At the r²SCAN level, Sr on Hf's site next to interstitial H in HfO2 (space group Pca21) (remark: the host may rearrange around Sr_Hf–H_i(+1)) shows a binding energy (positive if they attract) (Sr_Hf(0) + H_i(+1) → Sr_Hf–H_i(+1)) of 0.24 eV.